tetragonal Cd2SnSiBi4 (I-4) / SevenNet-l3i5 (machine-learned potential) / volume per atom 38.1 Å³/atom
CsKAg2O4 (C2), -3% biaxial strain in the (001) plane / SCAN+rVV10 / energy difference ΔE with respect to the unstrained lattice 7.377 meV per atom / mean in-plane normal stress in the tension-positive convention -1.763 GPa
orthorhombic BaSrMg4In2Ga2 (Amm2) / DFT-HSE06 / wavenumber of the lowest-lying optical phonon at the Brillouin zone centre (negative if imaginary) 63.79 cm^-1
tetragonal CaPb2SnTe4 (P4/mmm), +2.4% biaxial (001) strain at constant perpendicular cell length / TPSS / computed energy band gap 0.92 eV
cubic Ti3Te (Pm-3n) / DFT-PBEsol / wavenumber of the lowest-lying optical phonon at the Brillouin zone centre (negative if imaginary) 102.9 cm^-1
tetragonal Ba5Sb2OTe (P4/mmm), at the lattice parameters of Ba5Sb2OSe / DFT-PBEsol / computed direct band gap 0.398 eV
Pb3HgSe2Te2 (R-3m) / BEEF-vdW (remark: doubtful: it includes the strain energy of another functional's geometry) / ΔE_f -0.31 eV atom⁻¹
Zn2Sn2PAs3 (C2) / r2SCAN+D3(BJ) / directional harmonic mean hole mass ⟨1/m_h*⟩⁻¹ 0.125 m_0